DFT results

We ran DFT-PBEsol on ordered Na0.5Li0.5BC [P-6m2] (2/2 superlattice) and found that its hole mass (harmonic mean over directions) is 0.589 m_e, its shear modulus (Hill average) is 123.4 GPa, its Young's modulus (Hill average) is 289.7 GPa, its Poisson's ratio (Hill average) is 0.173, its longitudinal speed of sound in a polycrystal is 11.25 km/s and its transverse speed of sound in a polycrystal is 7.073 km/s. When LaAuO2 [P63/mmc] is calculated with DFT (r2SCAN) (remark: doubtful), the hole mass (harmonic mean over directions) is 1.417 m_e. When Ba3STeSe [P2/c] (2/2 superlattice) is calculated with DFT (r2SCAN), the hole mass (harmonic mean over directions) is 0.591 m_e. When ordered Ga2Se1.5S0.5Te [Cm] is calculated with DFT (r2SCAN), the hole mass (harmonic mean over directions) is 0.502 m_e. We ran DFT-PBEsol on ordered LiAuSe0.5S0.5 [Amm2] (1/1 superlattice) and found that its hole mass (harmonic mean over directions) is 0.401 m_e. We ran rMS-RPBEl on BeCu2SiS4 [Amm2] and found that its hole mass (harmonic mean over directions) is 0.615 m_e. When MgAl2Se4 [P-42m] is calculated with DFT-PBEsol (remark: doubtful), the hole mass (harmonic mean over directions) is 0.845 m_e. When indium(II) selenide [Pnnm] is calculated with r2SCAN+D4, the hole mass (harmonic mean over directions) is 0.386 m_e and the median energy of the optical transitions is 3.757 eV. When InSe (hexagonal) is measured, the hole mass is 0.5 m_e (in the basal plane). When LiHg2InSe2S2 [C2] (1 + 1 superlattice) is calculated with DFT (LDA), the hole mass (harmonic mean over directions) is 0.196 m_e. When KBiSTe [P21/m] is calculated with hybrid DFT (HSE06), the hole mass (harmonic mean over directions) is 0.886 m_e. When ordered Ba0.5Sr0.5MgPH [P3m1] (1/1 superlattice) is calculated with TASK, the hole mass (harmonic mean over directions) is 0.673 m_e. We ran DFT (r2SCAN) on ordered CdS0.25Se0.25Te0.5 [I-4] and found that its hole mass (harmonic mean over directions) is 0.257 m_e. When AlGaS2Te [Pmm2] (2/2 superlattice) is calculated with DFT (r2SCAN), the hole mass (harmonic mean over directions) is 1.926 m_e and the median energy of the optical transitions is 5.948 eV. We ran DFT (r2SCAN) on MnCdSe2 [P-3m1] (1/1 superlattice) (remark: doubtful) and found that its hole mass (harmonic mean over directions) is 0.542 m_e. When PNBr2 [Cmc21] is calculated with PBEsol+D3(BJ), the hole mass (harmonic mean over directions) is 2.142 m_e. We ran DFT (r2SCAN) on ordered Hf0.5Ti0.5GeO4 [P2/c] (2/2 superlattice) and found that its hole mass (harmonic mean over directions) is 3.114 m_e and its median energy of the optical transitions is 7.991 eV. When ordered RuPSe0.5S0.5 [Pc] (2/2 superlattice) is calculated with DFT-PBEsol, the hole mass (harmonic mean over directions) is 0.619 m_e. When Ba4AgAuO4F2 [C2/m] is calculated with hybrid DFT (HSE06) (remark: doubtful), the hole mass (harmonic mean over directions) is 6.191 m_e. When sphalerite (zinc monosulfide) is calculated with r2SCAN+D3(BJ), the hole mass (harmonic mean over directions) is 0.398 m_e. In experiments on it, the hole mass is 0.59 m_e (zincblende, 300 K). We ran DFT (LDA) on KInAs [C2/m] (remark: doubtful: the gap is so narrow that the bands may be inverted) and found that its hole mass (harmonic mean over directions) is 0.691 m_e. We ran DFT-PBEsol on MgTiO3 [Cmcm] and found that its hole mass (harmonic mean over directions) is 0.758 m_e. When ordered Cs0.5Rb0.5BrCl2 [R-3m] (1/1 superlattice) is calculated with DFT-PBEsol, the hole mass (harmonic mean over directions) is 1.912 m_e. We ran DFT (r2SCAN) on zinc selenogallate [P-42m] (remark: doubtful) and found that its hole mass (harmonic mean over directions) is 0.392 m_e. We ran DFT-PBEsol on chalcopyrite CuAlSe2 [I-42d] and found that its hole mass (harmonic mean over directions) is 0.320 m_e.